Relaxed structures from a DFT study of As on In's site near the interface of HfO2 on In-terminated InAs(001)

They can include metastable forms and reference structures, such as a clean host or a free molecule. Learned potentials proposed many of the starting structures, and made any amorphous part.

A periodic cell (As41H2Hf42In47O95, charge +2), relaxed in r2SCAN:
227
Lattice="12.2171 0 0 0 12.2171 0 -0.5656 0.4822 28.2393" pbc="T T T"
In 11.898 2.665 0.149
O 2.858 3.518 0.071
In 8.615 6.887 0.415
In 9.305 11.88 0.429
In 2.854 0.182 0.633
In 2.669 6.716 0.814
As 1.665 4.257 1.196
As 7.228 4.97 1.597
As 4.609 1.833 1.665
As 10.696 7.972 1.661
As 7.335 10.836 1.742
As 10.301 1.622 1.851
As 4.518 8.12 1.879
As 1.301 10.799 2
In 8.789 3.401 3.136
In 8.97 9.376 3.246
In 6.015 0.291 3.287
In 2.974 3.199 3.271
In 11.968 0.193 3.377
In 5.856 6.395 3.363
In 2.894 9.415 3.48
As 11.163 7.144 4.004
As 10.511 4.819 4.677
As 1.372 1.737 4.793
As 7.466 1.841 4.848
As 4.339 4.815 4.836
As 1.252 7.755 4.823
As 7.48 7.852 4.835
As 10.436 10.887 4.873
As 4.46 11.007 4.885
In 12.088 3.289 6.313
In 2.863 0.243 6.397
In 8.951 0.237 6.385
In 5.87 3.293 6.382
In 2.794 6.245 6.421
In 8.951 6.266 6.366
In 5.963 9.404 6.374
In 12.015 9.377 6.402
As 10.527 1.772 7.836
As 4.356 7.863 7.833
As 4.342 1.786 7.926
As 7.386 4.814 7.908
As 10.476 7.814 7.886
As 1.371 10.882 7.893
As 7.468 10.902 7.947
As 1.253 4.809 7.977
In 5.86 0.203 9.405
In 12.012 0.17 9.375
In 8.989 3.297 9.355
In 5.853 6.359 9.436
In 2.817 3.291 9.484
In 11.967 6.381 9.525
In 2.877 9.343 9.458
In 8.985 9.309 9.477
As 7.452 1.755 10.809
As 1.263 1.712 10.919
As 10.402 4.832 10.981
As 4.304 4.882 10.999
As 7.401 7.817 11.02
As 1.336 7.875 11.05
As 10.644 10.75 10.953
As 4.425 10.844 10.973
In 8.944 12.295 12.18
In 5.983 3.346 12.32
In 11.916 3.23 12.411
In 2.817 12.382 12.38
In 8.897 6.308 12.618
In 5.954 9.369 12.615
In 2.783 6.362 12.657
In -0.026 9.392 12.767
As 4.486 1.708 13.671
As 10.22 1.705 13.744
As 7.722 10.836 13.938
As 1.246 4.618 14.04
As 7.327 4.716 14.15
As 10.57 7.682 14.169
As 4.299 7.965 14.19
As 1.516 11.082 14.246
In 5.984 12.378 15.12
In 11.814 0.432 15.315
In 3.091 3.191 15.264
In 8.523 2.746 15.508
In 11.522 5.566 15.53
In 5.576 6.104 15.53
In 9.394 9.466 15.695
In 3.234 9.722 15.954
O 11.074 10.793 16.042
O 10.088 4.144 16.142
O 3.909 4.916 16.141
O 5.153 10.816 16.222
O 6.673 1.718 16.452
O 2.774 1.74 16.658
O -0.13 1.989 16.797
H 8.214 9.316 16.943
O 9.421 1.705 17.191
O 1.586 9.239 17.315
O 10.909 8.339 17.589
O 11.8 5.352 17.716
O 5.627 6.335 17.691
O 8.441 6.519 17.668
Hf -0.256 10.092 17.726
Hf 10.723 3.22 17.832
O 4.145 9.041 17.827
Hf 1.469 1.681 18.041
Hf 3.894 5.298 18.148
Hf 5.7 10.354 18.164
Hf 5.838 1.815 18.281
O 0.815 11.925 18.28
O 4.719 3.378 18.386
Hf 10.249 6.702 18.502
O 7.545 11.39 18.523
O 4.919 12.276 18.503
O 2.303 3.917 18.639
O 10.136 10.893 18.614
O 2.294 6.529 18.723
Hf 9.091 0.489 18.794
Hf 7.098 6.803 19.018
O 6.932 8.873 18.985
Hf 2.594 8.651 19.09
O 0.124 3.069 19.21
O 9.742 4.578 19.168
O 7.55 2.012 19.281
Hf 0.777 5.153 19.471
O 2.584 1.252 19.709
O 10.038 2.11 19.654
O 0.479 9.602 19.673
Hf 8.657 9.95 19.706
O 2.916 10.562 19.777
O 9.033 7.753 19.878
O 11.757 6.85 19.987
O 7.23 5.065 20.121
O 4.367 5.112 20.165
O 4.338 7.864 20.208
O 5.353 10.427 20.233
Hf 3.477 3.219 20.291
Hf 8.468 3.484 20.326
Hf 1.24 11.501 20.374
O 5.034 1.87 20.459
Hf 4.249 12.096 20.458
O 11.737 12.514 20.56
O 9.001 11.837 20.746
Hf 11.556 2.363 21.098
O 2.13 4.961 21.079
O 1.832 7.836 21.161
O 10.229 9.53 21.231
Hf -0.058 8.405 21.257
O -0.294 4.514 21.374
Hf 3.462 6.529 21.517
O 6.87 7.3 21.467
Hf 5.603 8.901 21.5
O 7.683 9.752 21.685
O 1.268 2.539 21.849
O 2.665 12.15 21.845
O 5.816 12.299 21.9
O 9.725 3.21 21.992
O 6.96 3.282 22.043
Hf 8.865 7.953 22.008
O 8.841 5.841 22.106
Hf 10.584 11.495 22.062
O 0.413 10.457 22.163
O 3.768 2.936 22.339
Hf 6.874 5.297 22.322
Hf 5.531 1.926 22.588
O 10.842 7.435 22.637
O 11.237 1.147 22.709
O 5.022 5.748 22.667
Hf 10.572 5.103 22.773
O 4.124 8.173 22.758
Hf 1.43 4.453 22.939
Hf 7.191 11.375 23.122
Hf 2.354 1.427 23.206
O 5.653 10.057 23.277
O 9.072 12.241 23.406
O 2.824 5.751 23.511
O 0.089 5.668 23.796
Hf 9.85 1.945 23.925
O 8.603 8.04 23.979
O 10.846 10.551 24.031
O 4.105 1.021 24.096
O 6.738 1.042 24.061
O 11.142 3.518 24.083
Hf 0.747 10.563 24.314
O 1.067 12.621 24.349
O 1.961 3.141 24.386
O 6.763 5.253 24.42
Hf 4.27 9.216 24.549
Hf 4.608 6.043 24.647
O 9.842 5.733 24.669
O 0.434 8.56 24.666
O 2.753 10.536 24.732
Hf 10.608 7.841 24.782
O 8.423 3.021 24.855
O 7.792 10.524 24.949
O 5.776 7.752 25.054
O 3.268 7.589 25.347
O 10.627 0.941 25.499
Hf 9.634 11.179 25.635
Hf 11.577 4.824 25.679
Hf 7.498 8.586 25.709
Hf 7.055 1.794 25.912
Hf 8.282 4.87 25.86
O 9.702 9.105 26.047
O 5.083 10.439 26.038
Hf 3.95 12.226 25.979
O 4.239 4.562 26.119
O 1.373 5.329 26.073
Hf 1.367 7.36 26.082
Hf 0.303 0.961 26.241
O 11.543 6.828 26.236
Hf 2.382 3.59 26.348
O 0.184 11.088 26.269
O 0.235 3.097 26.489
O 8.245 0.455 26.626
O 5.296 1.292 26.64
O 2.421 1.427 26.561
O 8.097 6.745 26.614
O 10.041 4.317 26.947
O 7.015 3.605 26.951
H 2.814 6.645 27.505
O 1.006 8.499 27.704
O 6.952 8.913 27.656
O 10.079 11.13 27.678
O 3.514 11.492 27.84
In 5.272 3.926 28.074
O 0.214 1.177 28.217
In -0.348 10.092 28.15
In 5.191 10.117 28.192

A periodic cell (As41H2Hf42In47O95, charge +1, net moment 1 μB), relaxed in r2SCAN:
227
Lattice="12.2171 0 0 0 12.2171 0 -0.5656 0.4822 28.2393" pbc="T T T"
O 0.816 0.699 0.007
In 11.967 2.713 0.203
In 5.859 3.27 0.187
In 8.569 6.914 0.407
In 9.285 11.871 0.461
In 2.839 0.144 0.67
In 2.665 6.644 0.812
As 1.131 4.65 1.69
As 7.335 4.9 1.703
As 10.704 7.826 1.688
As 7.374 10.734 1.807
As 10.326 1.607 1.86
As 4.538 1.684 1.92
As 4.521 8.065 1.88
As 1.317 10.713 2.036
As 11.076 5.429 2.359
In 2.869 3.232 3.288
In 8.793 3.281 3.291
In 9.015 9.207 3.309
In 5.976 0.106 3.413
In 11.967 0.125 3.351
In 5.854 6.317 3.352
In 2.926 9.332 3.531
As 10.503 4.786 4.715
As 1.34 1.678 4.8
As 7.422 1.706 4.909
As 4.328 4.776 4.859
As 7.425 7.804 4.868
As 10.419 10.837 4.869
As 1.374 7.808 4.993
As 4.449 10.89 5.001
In 12.082 3.248 6.304
In 8.978 6.308 6.343
In 2.845 0.206 6.408
In 8.954 0.171 6.422
In 5.867 3.241 6.385
In 11.959 9.341 6.394
In 2.848 6.231 6.475
In 5.968 9.333 6.468
As 10.543 1.72 7.848
As 4.338 1.744 7.94
As 7.437 4.776 7.865
As 4.4 7.798 7.938
As 10.486 7.781 7.923
As 1.365 10.815 7.892
As 1.271 4.758 7.972
As 7.486 10.851 8.002
In 9 3.252 9.344
In 5.86 0.17 9.417
In 12.017 12.337 9.382
In 2.818 3.251 9.495
In 5.918 6.277 9.466
In 11.996 6.321 9.523
In 2.874 9.301 9.481
In 8.998 9.263 9.522
As 7.456 1.726 10.81
As 1.266 1.668 10.925
As 4.313 4.84 11.007
As 10.403 4.798 10.975
As 10.652 10.721 10.979
As 4.422 10.814 10.982
As 1.328 7.839 11.066
As 7.413 7.776 11.055
In 8.932 12.258 12.193
In 5.988 3.311 12.326
In 11.914 3.197 12.402
In 2.823 12.353 12.391
In 8.916 6.272 12.631
In 5.959 9.352 12.624
In 2.793 6.333 12.66
In -0.023 9.369 12.786
As 4.501 1.671 13.674
As 10.209 1.686 13.736
As 1.245 4.584 14.027
As 7.742 10.786 13.957
As 7.332 4.692 14.144
As 10.578 7.656 14.179
As 4.29 7.959 14.185
As 1.507 11.072 14.255
In 6.011 12.349 15.118
In 3.096 3.161 15.245
In 11.801 0.433 15.321
In 8.517 2.724 15.507
In 11.524 5.539 15.52
In 5.59 6.104 15.501
In 9.431 9.39 15.78
In 3.228 9.729 15.953
O 11.068 10.792 16.041
O 10.071 4.137 16.13
O 3.909 4.913 16.068
O 5.149 10.812 16.223
O 6.684 1.7 16.441
O 2.732 1.705 16.619
O -0.144 2.005 16.785
H 8.153 9.324 16.933
O 9.424 1.695 17.185
O 1.562 9.254 17.312
O 10.869 8.361 17.56
O 11.783 5.371 17.691
O 5.609 6.342 17.654
O 8.422 6.54 17.654
Hf -0.264 10.123 17.739
Hf 10.705 3.224 17.83
O 4.125 9.054 17.815
Hf 1.453 1.697 18.027
Hf 3.86 5.299 18.077
Hf 5.676 10.367 18.178
Hf 5.834 1.821 18.272
O 4.691 3.368 18.306
O 0.781 11.944 18.284
Hf 10.227 6.717 18.499
O 7.525 11.4 18.524
O 4.901 12.291 18.492
O 2.272 3.92 18.554
O 10.111 10.893 18.611
O 2.284 6.543 18.7
Hf 9.074 0.496 18.798
Hf 7.069 6.809 19.001
O 6.899 8.885 19.01
Hf 2.573 8.677 19.085
O 0.103 3.09 19.206
O 9.739 4.597 19.152
O 7.548 2.033 19.265
Hf 0.759 5.162 19.443
O 10.023 2.125 19.646
O 2.589 1.29 19.683
O 0.455 9.617 19.677
Hf 8.631 9.963 19.723
O 2.893 10.595 19.751
O 9.017 7.778 19.862
O 11.748 6.868 19.969
O 4.352 5.122 20.056
O 7.222 5.075 20.082
Hf 3.465 3.226 20.235
O 4.328 7.914 20.188
O 5.33 10.461 20.244
Hf 8.459 3.504 20.321
O 5.042 1.903 20.425
Hf 1.216 11.504 20.399
Hf 4.231 12.133 20.457
O 11.72 12.525 20.57
O 8.989 11.851 20.74
O 2.129 4.916 20.997
Hf 11.53 2.375 21.105
O 1.829 7.86 21.119
O 10.215 9.539 21.237
Hf -0.07 8.414 21.265
O -0.305 4.542 21.39
Hf 3.45 6.515 21.421
O 6.868 7.307 21.47
Hf 5.604 8.909 21.496
O 7.665 9.769 21.698
O 1.227 2.53 21.818
O 2.641 12.168 21.828
O 5.798 12.355 21.903
O 9.712 3.231 21.994
O 6.968 3.29 22.033
O 8.868 5.854 22.044
Hf 8.867 7.96 22.009
Hf 10.558 11.515 22.079
O 0.393 10.458 22.169
O 3.726 2.925 22.282
Hf 6.892 5.31 22.327
O 4.988 5.619 22.522
Hf 5.505 1.972 22.596
O 10.846 7.446 22.648
O 11.186 1.167 22.714
Hf 10.55 5.098 22.808
O 4.208 8.068 22.779
Hf 1.406 4.471 22.888
Hf 7.145 11.412 23.149
Hf 2.317 1.461 23.207
O 5.58 10.108 23.234
O 2.724 5.88 23.332
O 9.023 12.266 23.399
O 0.073 5.645 23.832
Hf 9.814 1.952 23.963
O 8.593 8.057 23.972
O 10.825 10.621 24.043
O 4.074 1.06 24.098
O 6.689 1.065 24.094
O 11.086 3.515 24.128
O 1.024 0.424 24.34
O 1.872 3.158 24.324
O 6.849 5.35 24.348
Hf 0.716 10.589 24.345
Hf 4.525 6.141 24.44
Hf 4.254 9.256 24.552
O 9.818 5.742 24.684
O 0.381 8.587 24.692
O 2.729 10.572 24.713
Hf 10.586 7.828 24.801
O 8.376 3.028 24.895
O 7.759 10.541 24.956
O 5.754 7.818 25.059
O 3.194 7.646 25.285
O 4.141 4.538 25.449
O 10.612 0.954 25.521
Hf 11.577 4.818 25.711
Hf 7.471 8.588 25.704
Hf 9.607 11.197 25.66
Hf 8.237 4.881 25.881
Hf 7.002 1.819 25.954
O 9.697 9.128 26.038
O 5.045 10.455 26.038
Hf 3.91 12.258 25.981
Hf 1.346 7.375 26.098
Hf 0.323 1.025 26.249
O 1.37 5.346 26.167
Hf 2.526 3.676 26.293
O 11.524 6.824 26.256
O 0.194 11.129 26.296
O 2.418 1.443 26.528
O 0.263 3.131 26.565
O 8.079 6.764 26.619
O 8.216 0.479 26.661
O 5.272 1.264 26.695
O 6.889 3.645 26.967
O 10.024 4.329 26.964
H 2.807 6.695 27.486
O 6.91 8.93 27.646
O 0.988 8.494 27.728
O 10.062 11.119 27.702
O 3.488 11.483 27.846
O 3.317 4.081 28.016
In -0.344 10.099 28.147
In 5.17 10.13 28.198

A periodic cell (As41H2Hf42In47O95, charge -1, net moment 1 μB), relaxed in r2SCAN:
227
Lattice="12.2171 0 0 0 12.2171 0 -0.5656 0.4822 28.2393" pbc="T T T"
O 0.887 0.698 0.024
In 12.042 2.717 0.242
In 5.876 3.263 0.225
In 8.556 6.918 0.414
In 9.288 11.886 0.465
In 2.848 0.09 0.775
In 2.691 6.645 0.821
As 10.687 7.862 1.637
As 1.165 4.645 1.684
As 7.346 4.902 1.714
As 10.346 1.618 1.849
As 7.377 10.744 1.804
As 4.544 1.684 1.947
As 4.499 8.095 1.92
As 1.312 10.669 2.086
As 11.115 5.471 2.321
In 2.882 3.252 3.322
In 8.833 3.302 3.313
In 9.046 9.232 3.314
In 5.977 0.093 3.434
In 11.963 0.12 3.365
In 5.852 6.324 3.354
In 2.82 9.209 3.663
As 10.546 4.824 4.7
As 1.133 7.518 4.711
As 1.343 1.685 4.806
As 7.441 1.701 4.904
As 4.322 4.816 4.888
As 7.446 7.81 4.857
As 10.473 10.807 4.904
As 4.418 10.854 4.97
In -0.126 3.283 6.306
In 9.015 6.316 6.337
In -0.08 9.224 6.29
In 2.859 0.196 6.402
In 8.986 0.163 6.414
In 5.879 3.258 6.37
In 2.762 6.379 6.386
In 5.967 9.339 6.454
As 10.559 1.732 7.838
As 4.349 1.751 7.923
As 7.452 4.792 7.851
As 4.401 7.795 7.916
As 10.528 7.817 7.891
As 1.363 10.81 7.871
As 1.313 4.792 7.95
As 7.492 10.855 7.985
In 9.011 3.264 9.323
In 5.87 0.176 9.399
In 5.914 6.283 9.44
In -0.187 12.333 9.351
In 2.83 3.268 9.473
In 12.004 6.325 9.489
In 2.889 9.314 9.451
In 9.02 9.272 9.492
As 7.464 1.741 10.794
As 1.273 1.675 10.905
As 4.327 4.845 10.999
As 10.415 4.808 10.964
As 1.338 7.849 11.048
As 7.425 7.78 11.03
As 10.663 10.733 10.963
As 4.428 10.824 10.975
In 8.963 12.288 12.161
In 6.005 3.327 12.315
In 11.932 3.21 12.386
In 2.829 12.368 12.379
In 2.8 6.34 12.638
In 8.931 6.29 12.616
In 5.96 9.344 12.596
In -0.019 9.375 12.763
As 4.505 1.693 13.667
As 10.225 1.701 13.736
As 7.727 10.828 13.913
As 1.238 4.61 14.029
As 7.346 4.701 14.144
As 10.58 7.679 14.182
As 4.295 7.967 14.184
As 1.52 11.076 14.251
In 6.004 12.37 15.114
In 3.081 3.171 15.229
In 11.825 0.44 15.309
In 8.519 2.723 15.502
In 11.501 5.547 15.521
In 5.592 6.105 15.492
In 9.379 9.484 15.668
In 3.237 9.744 15.943
O 11.058 10.812 16.045
O 3.913 4.913 16.071
O 10.054 4.138 16.152
O 5.178 10.821 16.23
O 6.684 1.704 16.454
O 2.734 1.718 16.619
O -0.143 2.017 16.789
H 8.226 9.336 16.948
O 9.426 1.689 17.193
O 1.564 9.264 17.313
O 10.906 8.352 17.595
O 11.779 5.365 17.705
O 5.609 6.348 17.657
O 8.424 6.538 17.663
Hf -0.278 10.111 17.729
Hf 10.703 3.224 17.836
O 4.126 9.068 17.816
Hf 1.454 1.701 18.026
Hf 3.861 5.303 18.073
Hf 5.681 10.373 18.18
Hf 5.835 1.825 18.279
O 4.694 3.374 18.312
O 0.786 11.953 18.292
Hf 10.232 6.722 18.503
O 7.528 11.405 18.534
O 4.9 12.295 18.497
O 2.272 3.926 18.555
O 10.117 10.901 18.623
O 2.286 6.55 18.7
Hf 9.078 0.499 18.805
Hf 7.069 6.811 19.003
O 6.903 8.89 19.006
Hf 2.569 8.686 19.078
O 0.105 3.09 19.214
O 9.74 4.596 19.165
O 7.549 2.036 19.274
Hf 0.757 5.163 19.444
O 2.596 1.301 19.682
O 10.022 2.126 19.654
O 0.456 9.624 19.677
Hf 8.635 9.964 19.723
O 2.894 10.599 19.757
O 9.018 7.784 19.865
O 11.75 6.866 19.981
O 4.352 5.128 20.055
O 7.221 5.077 20.083
Hf 3.466 3.232 20.236
O 4.332 7.921 20.185
O 5.331 10.466 20.248
Hf 8.459 3.509 20.329
O 5.042 1.906 20.43
Hf 1.212 11.508 20.394
Hf 4.23 12.136 20.462
O 11.718 12.53 20.578
O 8.989 11.853 20.752
O 2.131 4.92 20.994
Hf 11.528 2.382 21.111
O 1.831 7.869 21.116
O 10.215 9.542 21.238
Hf -0.068 8.422 21.267
O -0.303 4.545 21.394
Hf 3.451 6.523 21.415
O 6.87 7.312 21.472
Hf 5.605 8.914 21.498
O 7.666 9.772 21.698
O 1.225 2.531 21.821
O 2.637 12.178 21.826
O 5.801 12.358 21.901
O 9.713 3.24 21.997
O 6.963 3.297 22.038
O 8.869 5.859 22.042
Hf 8.868 7.964 22.011
Hf 10.56 11.518 22.086
O 0.39 10.459 22.169
O 3.725 2.934 22.28
Hf 6.893 5.314 22.336
O 4.988 5.629 22.516
Hf 5.501 1.973 22.598
O 11.181 1.173 22.716
O 10.848 7.452 22.65
Hf 10.55 5.103 22.812
O 4.207 8.076 22.775
Hf 1.406 4.479 22.886
Hf 2.313 1.464 23.218
O 5.579 10.116 23.235
Hf 7.148 11.418 23.153
O 2.721 5.893 23.322
O 9.027 12.269 23.412
O 0.073 5.648 23.834
Hf 9.826 1.951 23.987
O 8.593 8.063 23.971
O 10.824 10.62 24.046
O 4.08 1.06 24.084
O 6.691 1.069 24.091
O 11.089 3.52 24.129
O 1.01 0.422 24.333
O 1.873 3.17 24.314
O 6.848 5.354 24.348
Hf 4.52 6.15 24.434
Hf 0.713 10.589 24.36
Hf 4.253 9.265 24.556
O 9.819 5.749 24.681
O 0.381 8.584 24.696
O 2.728 10.58 24.704
Hf 10.586 7.832 24.806
O 8.376 3.034 24.886
O 7.754 10.545 24.957
O 5.753 7.822 25.05
O 3.19 7.654 25.278
O 4.134 4.54 25.423
O 10.63 0.952 25.53
Hf 11.574 4.816 25.719
Hf 7.467 8.59 25.711
Hf 9.607 11.203 25.666
Hf 8.245 4.881 25.896
Hf 7.004 1.828 25.953
O 9.692 9.133 26.038
O 5.032 10.452 26.046
Hf 3.909 12.267 25.991
Hf 1.346 7.372 26.111
O 1.366 5.343 26.175
Hf 0.349 1.012 26.274
Hf 2.531 3.673 26.29
O 11.523 6.826 26.258
O 0.204 11.117 26.307
O 2.426 1.46 26.462
O 0.258 3.12 26.557
O 8.074 6.768 26.613
O 8.22 0.491 26.651
O 5.277 1.265 26.691
O 6.895 3.647 26.968
O 10.016 4.337 26.951
H 2.82 6.705 27.479
O 6.891 8.929 27.636
O 0.994 8.489 27.732
O 10.07 11.147 27.691
O 3.477 11.502 27.847
O 3.347 4.07 27.995
In -0.364 10.081 28.185
In 5.155 10.122 28.221

A periodic cell (As41H2Hf42In47O95, charge -2), relaxed in r2SCAN:
227
Lattice="12.2171 0 0 0 12.2171 0 -0.5656 0.4822 28.2393" pbc="T T T"
O 0.911 0.691 0.028
In 5.879 3.259 0.233
In 12.082 2.706 0.264
In 8.548 6.919 0.417
In 9.295 11.895 0.46
In 2.855 0.07 0.803
In 2.708 6.646 0.814
As 10.69 7.869 1.615
As 1.181 4.652 1.679
As 7.35 4.902 1.714
As 10.352 1.625 1.844
As 7.386 10.75 1.794
As 4.548 1.682 1.95
As 4.504 8.099 1.92
As 1.305 10.654 2.091
As 11.128 5.483 2.278
In 2.887 3.252 3.329
In 8.845 3.311 3.321
In 9.053 9.234 3.308
In 5.987 0.093 3.435
In 11.964 0.122 3.367
In 5.86 6.328 3.356
In 2.817 9.197 3.672
As 10.572 4.848 4.664
As 1.132 7.506 4.717
As 1.346 1.685 4.801
As 7.456 7.813 4.85
As 7.449 1.704 4.898
As 4.328 4.819 4.885
As 10.477 10.805 4.902
As 4.42 10.851 4.957
In -0.126 3.298 6.291
In 9.032 6.313 6.322
In -0.074 9.223 6.295
In 2.866 0.195 6.396
In 8.991 0.166 6.414
In 5.888 3.259 6.369
In 2.769 6.379 6.396
In 5.972 9.343 6.447
As 10.564 1.746 7.82
As 7.467 4.797 7.834
As 4.355 1.751 7.912
As 1.319 4.788 7.947
As 4.411 7.801 7.911
As 10.53 7.818 7.888
As 1.37 10.814 7.864
As 7.491 10.86 7.974
In 9.019 3.271 9.316
In 12.028 12.341 9.335
In 5.872 0.178 9.396
In 5.924 6.278 9.43
In 2.887 9.311 9.449
In 2.839 3.265 9.472
In 12.014 6.33 9.486
In 9.018 9.28 9.486
As 7.468 1.75 10.783
As 1.275 1.674 10.898
As 10.664 10.744 10.942
As 4.338 4.845 10.987
As 10.421 4.812 10.96
As 7.429 7.779 11.023
As 1.338 7.854 11.049
As 4.427 10.826 10.97
In 8.978 12.304 12.142
In 6.017 3.338 12.311
In 11.941 3.214 12.385
In 2.827 12.368 12.383
In 2.804 6.336 12.631
In 8.937 6.295 12.619
In 5.954 9.334 12.588
In -0.03 9.388 12.76
As 4.509 1.701 13.659
As 10.229 1.704 13.739
As 7.72 10.846 13.884
As 1.231 4.622 14.035
As 7.352 4.7 14.15
As 10.582 7.689 14.188
As 4.292 7.969 14.19
As 1.525 11.076 14.262
In 6.005 12.377 15.108
In 3.07 3.17 15.216
In 11.836 0.445 15.305
In 8.513 2.708 15.505
In 11.471 5.536 15.523
In 5.589 6.101 15.486
In 9.356 9.524 15.619
In 3.248 9.757 15.942
O 3.911 4.904 16.078
O 11.049 10.825 16.056
O 10.024 4.128 16.18
O 5.212 10.822 16.239
O 6.681 1.697 16.469
O 2.739 1.724 16.624
O -0.142 2.027 16.796
H 8.263 9.353 16.951
O 9.431 1.667 17.204
O 1.562 9.264 17.323
O 10.919 8.346 17.621
O 11.772 5.352 17.723
O 5.605 6.344 17.665
O 8.424 6.532 17.671
Hf -0.285 10.106 17.727
Hf 10.697 3.214 17.846
O 4.125 9.075 17.822
Hf 1.456 1.705 18.026
Hf 3.86 5.298 18.073
Hf 5.686 10.371 18.181
Hf 5.832 1.821 18.285
O 4.692 3.371 18.324
O 0.787 11.956 18.301
Hf 10.234 6.716 18.508
O 4.898 12.291 18.505
O 2.268 3.921 18.561
O 10.121 10.901 18.642
O 7.529 11.401 18.552
O 2.286 6.546 18.706
Hf 9.079 0.495 18.817
Hf 7.066 6.805 19.005
O 6.905 8.884 19.011
Hf 2.566 8.687 19.075
O 0.103 3.084 19.228
O 9.737 4.59 19.183
O 7.546 2.033 19.283
Hf 0.753 5.158 19.447
O 2.594 1.298 19.687
O 10.018 2.121 19.668
O 0.453 9.628 19.682
Hf 8.638 9.957 19.727
O 2.893 10.594 19.768
O 9.019 7.779 19.873
O 11.751 6.861 19.991
O 4.348 5.125 20.06
O 7.216 5.073 20.089
Hf 3.464 3.231 20.241
O 4.334 7.915 20.187
Hf 8.456 3.506 20.338
O 5.332 10.462 20.255
O 5.038 1.902 20.439
Hf 1.211 11.512 20.39
Hf 4.229 12.131 20.466
O 11.714 12.528 20.588
O 8.982 11.847 20.773
O 2.129 4.917 21
Hf 11.526 2.382 21.119
O 1.831 7.87 21.12
O 10.215 9.539 21.248
Hf -0.067 8.423 21.268
O -0.304 4.543 21.404
Hf 3.448 6.521 21.414
O 6.87 7.307 21.478
Hf 5.605 8.909 21.498
O 7.666 9.764 21.701
O 1.224 2.529 21.829
O 2.636 12.179 21.83
O 5.805 12.355 21.9
O 9.711 3.239 22.008
O 6.96 3.295 22.044
O 8.867 5.853 22.047
Hf 8.869 7.959 22.014
Hf 10.563 11.515 22.093
O 0.391 10.459 22.174
O 3.724 2.935 22.286
Hf 6.89 5.313 22.34
O 4.985 5.627 22.516
Hf 5.498 1.969 22.6
O 11.178 1.173 22.724
O 10.848 7.448 22.653
Hf 10.549 5.102 22.819
O 4.208 8.075 22.777
Hf 1.404 4.48 22.891
Hf 7.155 11.414 23.144
Hf 2.313 1.464 23.223
O 5.582 10.116 23.235
O 2.719 5.894 23.325
O 9.032 12.264 23.432
O 0.073 5.648 23.842
Hf 9.83 1.95 23.998
O 8.595 8.06 23.973
O 4.084 1.058 24.082
O 6.694 1.067 24.087
O 11.09 3.52 24.136
O 10.828 10.615 24.051
O 1.008 0.42 24.332
O 1.872 3.171 24.317
O 6.839 5.357 24.35
Hf 4.522 6.151 24.433
Hf 0.716 10.586 24.36
Hf 4.256 9.266 24.555
O 9.818 5.75 24.683
O 0.383 8.581 24.694
O 2.732 10.582 24.701
Hf 10.587 7.831 24.808
O 8.373 3.037 24.882
O 7.752 10.542 24.954
O 5.753 7.823 25.051
O 3.191 7.656 25.276
O 4.132 4.541 25.422
O 10.637 0.951 25.538
Hf 11.569 4.814 25.729
Hf 7.468 8.589 25.711
Hf 9.604 11.204 25.661
Hf 7.003 1.829 25.948
Hf 8.246 4.88 25.903
O 9.692 9.133 26.038
O 5.031 10.453 26.046
Hf 3.908 12.266 25.992
Hf 1.349 7.368 26.108
O 1.364 5.339 26.183
Hf 0.357 1.005 26.278
Hf 2.532 3.671 26.292
O 11.522 6.827 26.262
O 0.215 11.113 26.309
O 2.429 1.464 26.445
O 8.221 0.494 26.643
O 0.256 3.114 26.56
O 8.072 6.768 26.613
O 5.278 1.262 26.688
O 10.007 4.34 26.948
O 6.895 3.644 26.966
H 2.835 6.709 27.47
O 6.891 8.934 27.631
O 1.004 8.488 27.725
O 10.074 11.154 27.683
O 3.475 11.504 27.846
O 3.353 4.069 27.994
In -0.367 10.072 28.184
In 5.158 10.125 28.224
